First-principles data

bare TiN(100) slab, reaction RuCpEt(CO)2 → Ru(C5H5)Et(CO)* + CO* (RuCpEt(CO)2 = dicarbonyl(cyclopentadienyl)(ethyl)ruthenium) at a full inhibitor layer of bis(dimethylamino)dimethylsilane (bound by SiMe2(NMe2)2 → SiC4H12N* + C2H6N*; 1.1 per nm²), A = 1.78 nm², P = 10 Pa / transition-state theory on r2SCAN+rVV10 (remark: not checked against measurements; from a constrained structure, not a true saddle; its electronic state is in doubt; the product can fall back, so it assumes a further step that takes 1 s; with estimated vibrations) / log10(r_net / s⁻¹) per site at 150 °C, competing reactions neglected -19.2 / log10(r_net / s⁻¹) per site at 250 °C, competing reactions neglected -18.7 / log10(r_net / s⁻¹) per site at 350 °C, competing reactions neglected -18.3
a-HfO2 (6.7 OH/nm²), (cyclopentadienyl)tris(dimethylamido)hafnium adsorbed on a full inhibitor layer of 1,2,4-triazole (bound by triazole + OH* → C2H2N3* + H2O; 4.2 per nm²), less one molecule per cell,, in-plane cell area 1.19 nm² / transition-state theory on optB88-vdW//r2SCAN+rVV10 (remark: not checked against measurements; one patch of a glass that a learned potential made; with estimated vibrations) / Arrhenius parameter E_a of molecular desorption at 250 °C 1.10 eV / log10[k_des,mol (s⁻¹)] at 150 °C 5.9 / log10[k_des,mol (s⁻¹)] at 250 °C 8.5 / log10[k_des,mol (s⁻¹)] at 350 °C 10.2
clean Cu(111), tris(acetylacetonato)ruthenium adsorbed, A = 1.48 nm², P = 10 Pa / transition-state theory on rev-vdW-DF2//r2SCAN+rVV10 (remark: this method missed its lab check on desorption; a lower, reacted state exists) / log₁₀ of the equilibrium fractional surface coverage of the undissociated molecule at 250 °C, reactions excluded -12.1
uncovered cubic TaN(100) in a distorted form, tetrakis(dimethylamido)hafnium adsorbed on a full inhibitor layer of bis(dimethylamino)dimethylsilane (bound by SiMe2(NMe2)2 → SiC4H12N* + C2H6N*; 1.3 per nm²), A = 1.54 nm², P = 10 Pa / transition-state theory on r2SCAN+rVV10 (remark: not checked against measurements; its electronic state is in doubt; the ideal slab's distortion is peculiar to this cell; with estimated vibrations) / log₁₀ of the equilibrium fractional surface coverage of the undissociated molecule at 250 °C, reactions excluded -7.7
Si(110), with one H on each top Si atom, reaction Ru(dmbd)(CO)3 → Ru(dmbd)(CO)2* + CO (Ru(dmbd)(CO)3 = tricarbonyl(2,3-dimethylbutadiene)ruthenium), 1.25 nm² cell, gas at 10 Pa / transition-state theory on optB88-vdW//r2SCAN+rVV10 (remark: not checked against measurements) / log10 of the rate coefficient for desorption of the gaseous product in s⁻¹ at 250 °C 12.5
wurtzite-structure (B4) CoO(0001) with 5.7 bridging OH per nm², standing in for the native oxide of cobalt, reaction O-[C6H11]* + MoO2Cl2 → O-MoOCl2(O[C6H11])* at a full inhibitor layer of 3-hexyne (bound by hexyne + H* → C6H11*; 2.8 per nm²), less one molecule per cell,, in-plane cell area 1.40 nm² / HSE06-D3(BJ)//r2SCAN+rVV10 (remark: not checked against measurements; other bonds change too) / reaction energy to the adsorbed products, relative to the separated reactants -0.98 eV
clean W(110), reaction [C4H9S]* + Ru(tmm)(CO)3 → [C4H9S]Ru(tmm)(CO)2* + CO (Ru(tmm)(CO)3 = tricarbonyl(trimethylenemethane)ruthenium) at a full inhibitor layer of butanethiol (bound by BuSH → C4H9S* + ½ H2; 6.1 per nm²), less one molecule per cell,, A = 1.48 nm², P = 10 Pa / transition-state theory on rev-vdW-DF2//r2SCAN+rVV10 (remark: not checked against measurements; from a constrained structure, not a true saddle; the reference layer relaxed to a lower form; the top may be a constrained point on the way into the layer; with estimated vibrations) / log10 k_fwd (k_fwd in s⁻¹, adsorbed reactant) at 250 °C -12.2
bare Ru(0001), reaction [C4H10Si]* + Ru(tmm)(CO)3 → [C4H10Si]Ru(tmm)(CO)2* + CO (Ru(tmm)(CO)3 = tricarbonyl(trimethylenemethane)ruthenium) at a full inhibitor layer of butylsilane (bound by SiH3(nBu) → SiC4H10* + H2; 6.3 per nm²), less one molecule per cell,, 1.57 nm² cell, gas at 10 Pa / transition-state theory on optB88-vdW//r2SCAN+rVV10 (remark: not checked against measurements; a structure isn't fully relaxed; from a constrained structure, not a true saddle; the reference layer relaxed to a lower form; with estimated vibrations) / log10 k_fwd (k_fwd in s⁻¹, adsorbed reactant) at 250 °C -52.7
clean Mo(110), reaction Al(iBu)3 → C12H26Al* + H* (by C-H scission; Al(iBu)3 = triisobutylaluminium) at a full inhibitor layer of butanethiol (bound by BuSH → C4H9S* + ½ H2; 5.9 per nm²), A = 1.54 nm², P = 10 Pa / transition-state theory on r2SCAN+rVV10 (remark: not checked against measurements; from a constrained structure, not a true saddle; the final products' energy is unknown; the inhibitors move aside, over an unknown barrier; with estimated vibrations) / log10(r_net / s⁻¹) per site at 150 °C, competing reactions neglected -35.7 / log10(r_net / s⁻¹) per site at 250 °C, competing reactions neglected -29.6 / log10(r_net / s⁻¹) per site at 350 °C, competing reactions neglected -25.4
amorphous MoO3 with an OH density of 4.1 nm⁻², as a model of native Mo oxide, reaction MoCl5 → MoCl4* + Cl* at a full inhibitor layer of acetic acid (bound by AcOH + OH* → C2H3O2* + H2O; 4.1 per nm²), A = 1.46 nm², P = 10 Pa / transition-state theory on r2SCAN+rVV10 (remark: not checked against measurements; a product has no bond to the surface, and might desorb; a structure isn't fully relaxed; from a constrained structure, not a true saddle; may be too low, as electrons probably enter the slab's coarsely sampled conduction band; one patch of a glass that a learned potential made; the reference layer relaxed to a lower form; the top may be a constrained point on the way into the layer; with estimated vibrations) / log10 of the reverse rate constant in s⁻¹ at 400 °C 6.4
a-SiO2 (4.1 OH/nm²), reaction [C10H22Si]H* + RuO4 → [C10H22Si]ORuO2(OH)* at a full inhibitor layer of (dimethylamino)dimethyl(octyl)silane (bound by SiMe2(nOct)(NMe2) + H* → SiC10H23* + C2H7N; 2.8 per nm²), less one molecule per cell,, A = 1.45 nm², P = 10 Pa / transition-state theory on rev-vdW-DF2//r2SCAN+rVV10 (remark: not checked against measurements; one patch of a glass that a learned potential made; the reference layer relaxed to a lower form; the slab has a lower form; with estimated vibrations) / log10(r_net / s⁻¹) per site at 150 °C, competing reactions neglected -5.6 / log10(r_net / s⁻¹) per site at 250 °C, competing reactions neglected -4.9 / log10(r_net / s⁻¹) per site at 350 °C, competing reactions neglected -5.9
Cu2O(100) model of the Cu native oxide, with 5.6 bridging OH sites per nm², HfCl4 adsorbed on a full inhibitor layer of acetic acid (bound by AcOH + OH* → C2H3O2* + H2O; 5.6 per nm²), in-plane cell area 1.43 nm² / rev-vdW-DF2//r2SCAN+rVV10 (remark: not checked against measurements) / molecular adsorption energy (negative if bound) -1.35 eV